Computed values

According to B3LYP-D4/C-PCM, the second transition state in the aqueous oxidation of the Si-As bond of SiH2(OH)-AsH2 (a cluster model of arsenic-doped silicon) by peracetic acid with HF (3 further explicit waters, etchant at 1 mol/L, its parts already together, multistep oxidation; at this point: As-O forms, Si-As breaks, O-O breaks and 2 H transfers) has a Si–As distance to the leaving group of 2.475 Å and an abs(ν_imag) of 372 1/cm.